Computed values

| compound | space group | functional | remark | density [g/cm³] | lab value |
|---|---|---|---|---|---|
| tetragonal La2Cu4AgAl3 | P-4m2 | DFT-r2SCAN | - | 6.30 | - |
| monoclinic lithium ytterbium tetraphosphate | C2/c | DFT-r2SCAN | - | 3.78 | - |
| orthorhombic Mg2Co3Ga4 | Fmmm | DFT-r2SCAN | elastically unstable | 6.31 | - |
| La2AlSn8 | P4/mmm | DFT-r2SCAN | - | 6.92 | - |
| rhombohedral CoCr(BO3)2 | R-3 | r2SCAN+U | - | 4.57 | - |
| Ca7Sn3O2 | Cmmm | DFT-r2SCAN | - | 3.94 | - |
| tetragonal ordered BaIn1.5Ga0.5Al2 | P-4m2 | DFT-r2SCAN | - | 5.13 | - |
| K3VF6 | C2/m | r2SCAN+U | elastically unstable | 2.83 | - |
| tetragonal TiVBi | I4/mmm | r2SCAN+rVV10 | elastically unstable | 7.87 | - |
| C3H16F7N | P63 | r2SCAN+rVV10 | - | 1.45 | - |
| α-sodium hydroxide | - | r2SCAN+rVV10 | elastically unstable | 2.17 | density = 2.03 g/cm³ |
| tetragonal KAg2SbS4 | I-42m | r2SCAN+rVV10 | - | 4.26 | - |
| Hf2VPd9 | P4/mmm | DFT-r2SCAN | - | 12.2 | - |
| Sb3TeS6 | P21/m | r2SCAN+rVV10 | - | 4.29 | - |
| orthorhombic BaSrMnSe3 | Cmcm | r2SCAN+rVV10 | elastically unstable | 4.83 | - |
| HgSnSe | R3m | r2SCAN+rVV10 | - | 6.27 | - |
| TmAgS2 | I41md | DFT-r2SCAN | - | 6.66 | - |
| Ca2Fe2Si2C | C2/m | DFT-r2SCAN | - | 3.85 | - |
| monoclinic Ag3Ni(PO4)2 | C2/m | r2SCAN+U | elastically unstable | 5.81 | - |
| Ba2GeF8 | C2/m | DFT-r2SCAN | - | 4.94 | - |
| GaCrNbO6 | P42nm | r2SCAN+U | - | 5.52 | - |
| hexagonal Mo3Te2Se4 | P-6m2 | r2SCAN+rVV10 | - | 6.93 | - |
| tetragonal Fe2IrAl3 | P4/mmm | DFT-r2SCAN | - | 8.25 | - |
| orthorhombic Ca8Al2Bi | Immm | DFT-r2SCAN | - | 2.74 | - |
| tetragonal SrAu4 | I4/mmm | DFT-r2SCAN | elastically unstable | 13.3 | - |
| CoAuF5 | C2/c | r2SCAN+U | elastically unstable | 5.91 | - |
| tetragonal HgBeO2 | I-42d | DFT-r2SCAN | - | 9.28 | - |
| monoclinic K3TlPu2S6 | C2/m | r2SCAN+rVV10 | - | 5.11 | - |
| tetragonal La2PdAu3Zn4 | P-4m2 | DFT-r2SCAN | - | 10.1 | - |
| rhombohedral Ag2TiTeO6 | R3 | DFT-r2SCAN | - | 6.15 | - |
| orthorhombic La3SbSe6 | Cmc21 | r2SCAN+rVV10 | - | 5.56 | - |
| orthorhombic La2Ir2Ag | Immm | DFT-r2SCAN | elastically unstable | 11.2 | - |